DFT results

Within r2SCAN+rVV10, a bilayer of GaSe-type GaInSe2 (Se-Ga-In-Se from the bottom) on GaSe-type GaInSe2 (Se-In-Ga-Se from the bottom) in AbbA BccB stacking (sites lettered from the bottom, anions in capitals) (remark: not checked against measurements) is found to have an E_VBM relative to the top-surface vacuum level, at k = Γ + 0.14(K − Γ) of -5.987 eV, a layer-resolved VBM weight (layer 1, numbered bottom to top) of 49 %, a layer-resolved VBM weight (layer 2, numbered bottom to top) of 51 %, a CBM energy at the Γ point referenced to the top-surface vacuum level of -4.476 eV, a fraction of the CBM probability density in layer 1 from the bottom of 49 % and a fraction of the CBM probability density in layer 2 from the bottom of 51 %.
Within RPBE//r2SCAN+rVV10, the reaction Ga(CH3)3(g) + NH2* → NH(Ga(CH3)2)* + CH4(g) (exchange with a surface group; the two bonds swap partners) at a surface Al atom on otherwise clean (10-10)-oriented AlN surface (a neighbouring N bears H, 1.23 nm² cell) (remark: not checked against measurements; other bonds change too; the reference surface relaxed to a lower form; the surface rearranged as it relaxed) is found to have a net reaction energy including product desorption, from separated reactants to separated products of -0.83 eV and an E_rxn with the gaseous product still adsorbed, relative to the separated reactants of 0.21 eV.
Ir at the bcc Mo Σ9 (114)[1-10] symmetric tilt GB (substituting for Mo 1.9 Å from the boundary plane, one solute atom per 0.84 nm²) was studied in r²SCAN (remark: this method missed its lab check), where its impurity segregation energy with respect to the substitutional position in bulk Mo (negative = attractive) equals -0.79 eV.
An ordered monolayer of the alkyne C10H18 (R-C≡CH → RCC* + ½ H2, R = octyl) on clean Pt(111) (5 molecules per nm², 1 per cell) was studied in rev-vdW-DF2 (remark: this kind of calculation missed its lab check; such changes were mostly too negative), where its work function difference (coated minus uncoated) equals -2.29 eV.
Within rev-vdW-DF2, the reaction Al(N(CH3)2)* + H* → Al* + HN(CH3)2* on Al/Cu-terminated θ-CuAl2(101) (remark: this method missed its lab check; the saddle is only one stage's, and another may be higher; DFT didn't follow the whole path) is found to have an activation energy Ea (reference: reactants adsorbed separately) of 1.37 eV.
An O atom (bonded to 3 Ga; 2.20 Å from the defect) at an O vacancy holding two H (charge +2; as one H on metal and a hydroxyl; the missing O was bonded to 2 Ga and 1 Zn; nearest metals Zn at 1.7 Å, Ga at 1.8 Å, Ga at 3.1 Å, Ga at 3.3 Å and Ga at 3.3 Å) in amorphous Ga-Zn-O with Ga:Zn = 2:1 was studied in HSE06 on r2SCAN geometries (remark: such values missed their lab check; a learned potential made the glass; includes a lasting rearrangement of the glass), where its ¹⁷O C_Q equals 5.28 MHz.
Ti on the Co sublattice at the coincidence-matched interface of Si-terminated CoSi2(111) and bilayer graphene (one solute atom per 1.10 nm², matched at 3:7 surface cells, rotated by 10.9°, graphene strained by 0.1% and 0.1%) was studied in RPBE+D4 (remark: not checked against measurements; an idealized interface, with no sites tried inside the graphene; a lower, rearranged form isn't counted), where its segregation energy from its most stable form, off the lattice sites beside an empty Co site, in bulk CoSi2 (negative if bound) (most stable site) equals -0.75 eV.
a single Ag adatom at a close-packed step of fcc Co(100) was studied in transition-state theory on r2SCAN+rVV10 with RPBE's prefactor (remark: this method missed its lab check on barriers; the prefactor is assumed, and may be tenfold off), where its interlayer mass-transport rate per path, exchange mechanism, downward, at 25 °C equals 0.0014 s⁻¹, its interlayer mass-transport rate per path, exchange mechanism, downward, at 100 °C equals 1.5 s⁻¹, its interlayer mass-transport rate per path, exchange mechanism, downward, at 250 °C equals 4300 s⁻¹ and its interlayer mass-transport rate per path, exchange mechanism, downward, at 400 °C equals 350000 s⁻¹.
The etch step (*Si)Si(OH)3 + H2O(g) + H2O(g) → *SiH + H2O(g) + Si(OH)4(g) (H2O breaking the last Si-Si back bond, with a second H2O as the proton's relay; once the site has reacted with 2 H2O) on Si(110) with a single hydrogen atom chemisorbed on each first-layer silicon atom (1.25 nm² cell) was studied in HSE06-D3(BJ)//r2SCAN+rVV10 (remark: its k-points omit Γ, so the gap may be too wide; may include the relief of strain in an etched pit), where its calculated thin-slab E_gap incl. surface states after reaction and desorption of any volatile product equals 2.55 eV, its vacuum-referenced energy of the slab's highest occupied state after reaction and desorption of any volatile product equals -5.59 eV and its bottom of the slab's unoccupied states relative to vacuum at the end of the step, with any evolved gas removed equals -3.03 eV.
Within ωB97X-D3(BJ), the reactant-side complex (gas-phase ligand exchange, ZrH2Cl2 + BH3 → ZrH3Cl + BH2Cl) (singlet) is found to have a zirconium–chlorine distance for the bond that the reaction cleaves of 2.33 Å, a Mayer bond order of the Zr–Cl bond broken in the reaction of 1.12, a boron–hydrogen distance for the bond that the reaction cleaves of 1.25 Å, a Mayer bond order of the B–H bond broken in the reaction of 0.71, a Zr-H bond distance (bond that forms during the reaction) of 2.10 Å and a MBO of the Zr–H bond that forms in the reaction of 0.26.
the H2F3⁻-induced splitting of the Si–N bond of the water-solvated silicon nitride cluster Si(NH2)F2-N(SiH3)2 (3 further explicit waters, etchant at 1 mol/L, associative path) was studied in ωB97M-V/C-PCM//B3LYP-D4 (remark: this method missed its lab check; ωB97M-V's Si-N barriers are far below those from measured etch rates), where its ΔG‡ at 25 °C (maximum rise in G from the reactants or any prior minimum) equals 41.6 kJ mol⁻¹ and its decadic logarithm of the Eyring–Polanyi rate per bond in s⁻¹ at 25 °C with etchant at 1 mol dm⁻³ equals 5.5.
Within r²SCAN, Cu_In substitutional defect in the In core of a 60° full dislocation in indium phosphide (InP) in F-43m, cubic (Burgers vector 1/2⟨110⟩, line along ⟨110⟩, glide plane (111), core structure: glide set, with a 5/7 ring and a single period, one defect per 16.7 Å of line) (remark: not checked against measurements) is found to have a 0/-2 charge-state transition energy at the dislocation core, referenced to the bulk valence band edge of 0.69 eV, a (0/-1) transition level above the bulk valence band maximum for the defect in bulk material of 0.20 eV and a (-1/-2) transition level above the bulk valence band maximum for the defect in bulk material of 0.51 eV.